Computed values

The point defect In(Sc) in BaSc₂S₃ [P3̄m1] (on 1 of 8 sublattice sites) was studied in DFT-LDA, where its density of states within about 0.4 eV of the Fermi level equals 0.442 states/eV per atom.

Within r2SCAN meta-GGA, a neutral Ce vacancy in CeAl2Ge2 [P-3m1] (30-atom cell) (remark: doubtful: the cell isn't fully relaxed) is found to have a density of states within about 0.4 eV of the Fermi level of 0.579 states/eV per atom, a spin polarisation near the Fermi level of -14.07 %, a net spin moment of the cell of 0.713 μB and a largest spin moment on one atom of 1.040 μB.

CrRh₅ [Amm2] was studied in HSE06 hybrid DFT, where its density of states within about 0.4 eV of the Fermi level equals 0.831 states/eV per atom.

The neutral point defect Hᵢ in ordered InAs₀.₆Sb₀.₄ [C2/m] (calculated in a cell of 30 atoms) was studied in HSE06 hybrid DFT, where its density of states within about 0.4 eV of the Fermi level equals 0.406 states/eV per atom.

V₅Mo₇ [C2/m] was studied in HSE06 hybrid DFT, where its density of states within about 0.4 eV of the Fermi level equals 0.563 states/eV per atom.

Sc3GeN [Cmcm] was studied in HSEsol, where its density of states within about 0.4 eV of the Fermi level equals 0.455 states/eV per atom.

Within r²SCAN+rVV10, the neutral point defect V(Ti) in L21 TiMn₂Al (calculated in a cell of 32 atoms) (remark: doubtful) is found to have a density of states within about 0.4 eV of the Fermi level of 0.638 states/eV per atom, a spin polarisation near the Fermi level of -17.14 %, a net spin moment of the cell of 30.09 μB and a largest spin moment on one atom of 2.822 μB.

Within mBEEF, the neutral point defect Vac(Si) (next to 4 Si, 1 Ti and 3 V) in TiVSi₄ [C2/m] (calculated in a cell of 36 atoms) is found to have a density of states within about 0.4 eV of the Fermi level of 0.339 states/eV per atom.

Within r2SCAN meta-GGA, a neutral Fe vacancy in LaMnFeSi2 [I-4m2] (25-atom cell) (remark: doubtful) is found to have a density of states within about 0.4 eV of the Fermi level of 0.630 states/eV per atom.

Within r2SCAN meta-GGA, the point defect C(N) (site 1 of 3) in In₂Al₂N₃P [Pm] (on 1 of 12 sublattice sites) is found to have a density of states within about 0.4 eV of the Fermi level of 0.123 states/eV per atom.

The point defect Pb(Al) in Sc₄Cu₂GaAl [R3̄m] (on 1 of 4 sublattice sites) was studied in DFT (PBEsol), where its density of states within about 0.4 eV of the Fermi level equals 0.736 states/eV per atom.

The neutral point defect V(Cu) (site 1 of 3) in ZrCu₇Al₅ [C2] (calculated in a cell of 26 atoms) was studied in HSE06 hybrid DFT, where its density of states within about 0.4 eV of the Fermi level equals 0.258 states/eV per atom.

The point defect Sb(Se) (site 4 of 6) in a sheet of PdZrWSe₆ (on 1 of 18 sublattice sites) was studied in r²SCAN+SOC, where its density of states within about 0.4 eV of the Fermi level equals 0.267 states/eV per atom.

The point defect Pd(Pt) (site 2 of 4) in Hf₂Pt₉Zn [P4/mmm] (on 1 of 18 sublattice sites) was studied in r²SCAN+SOC, where its density of states within about 0.4 eV of the Fermi level equals 0.497 states/eV per atom.

Within r2SCAN meta-GGA, Pt3In7 [Im-3m] is found to have a density of states within about 0.4 eV of the Fermi level of 0.239 states/eV per atom.

B substituting for N (site 1 of 2) in beta-Cr2N [P-31m] (11.1% B) was studied in DFT (PBEsol), where its density of states within about 0.4 eV of the Fermi level equals 1.037 states/eV per atom, its spin polarisation near the Fermi level equals 2.99 % and its largest spin moment on one atom equals 0.387 μB.

Ti₅AlPb₂ [I4/mcm] was studied in r2SCAN meta-GGA, where its density of states within about 0.4 eV of the Fermi level equals 1.040 states/eV per atom.

Within r2SCAN meta-GGA, Pt2CoNi3Cu2Ru8 [I4mm] is found to have a density of states within about 0.4 eV of the Fermi level of 1.147 states/eV per atom, a spin polarisation near the Fermi level of 0.91 % and a largest spin moment on one atom of 1.912 μB.

Within r2SCAN meta-GGA, the point defect O(N) (site 4 of 6) in HfZr₄MoN₆ [P3m1] (on 1 of 24 sublattice sites) is found to have a density of states within about 0.4 eV of the Fermi level of 0.409 states/eV per atom.

The neutral point defect Nᵢ in CaPtP [P2₁3] (calculated in a cell of 24 atoms) was studied in HSE06 hybrid DFT, where its density of states within about 0.4 eV of the Fermi level equals 0.289 states/eV per atom.

Within optB88-vdW, Hf₉Zr₃N₅F [P1] (well-separated dopants) is found to have a density of states within about 0.4 eV of the Fermi level of 0.608 states/eV per atom.

The neutral point defect V(Ti) (site 1 of 5) in Ti₁₂InSn₃ [Pmmm] (calculated in a cell of 32 atoms) was studied in HSE12, where its density of states within about 0.4 eV of the Fermi level equals 0.862 states/eV per atom.

Within r2SCAN meta-GGA, Ta substituting for Zr in ZrNbCu2Si4 [P4mm] (1 in 4) is found to have a density of states within about 0.4 eV of the Fermi level of 0.196 states/eV per atom.

The neutral point defect V(Sn) in Zn₂SnAs₃ [Cc] (calculated in a cell of 36 atoms) was studied in DFT (PBEsol), where its density of states within about 0.4 eV of the Fermi level equals 0.331 states/eV per atom.

The point defect I(Se) in PtSSe [R3̄m] (on 1 of 8 sublattice sites) was studied in rVV10, where its density of states within about 0.4 eV of the Fermi level equals 0.287 states/eV per atom.

Within r2SCAN meta-GGA, Hf4ZrSc3Al12 [P1] is found to have a density of states within about 0.4 eV of the Fermi level of 0.600 states/eV per atom and an energy of mixing from HfZrAl3 and HfScAl3 in the C2 structure of 5.334 meV/atom.

The point defect Lu(Sc) in Sc₃O [R3̄c] (on 1 of 24 sublattice sites) was studied in DFT (PBEsol), where its density of states within about 0.4 eV of the Fermi level equals 1.095 states/eV per atom.

Within DFT (PBEsol), the neutral point defect V(Ir) (next to 12 Ir) in Ir₇Zn [Fm3̄m] (calculated in a cell of 32 atoms) is found to have a density of states within about 0.4 eV of the Fermi level of 0.840 states/eV per atom.

Ag₇Al [Fm3̄m] was studied in HSE06 hybrid DFT (remark: doubtful), where its density of states within about 0.4 eV of the Fermi level equals 0.199 states/eV per atom.

The point defect Ni(Mn) (4-fold site) in Y₃Mn₃S₈ [R3̄m] (on 1 of 6 sublattice sites) was studied in DFT-LDA (remark: not the ground state), where its density of states within about 0.4 eV of the Fermi level equals 0.454 states/eV per atom, its spin polarisation near the Fermi level equals 3.00 %, its net spin moment of the cell equals 22.23 μB and its largest spin moment on one atom equals 4.016 μB.

The neutral point defect Se(S) (site 1 of 3) in TaW₃S₃Se₅ [Pm] (calculated in a cell of 24 atoms) was studied in r²SCAN+D3(BJ), where its density of states within about 0.4 eV of the Fermi level equals 0.270 states/eV per atom.

Within vdW-DF3-opt1, PtPd2Te6 [P-3m1] is found to have a density of states within about 0.4 eV of the Fermi level of 0.463 states/eV per atom.